tetragonal Bi₂AsN (P4/mmm, No. 123) | r2SCAN | volume per atom: 22.2 Å³ per atom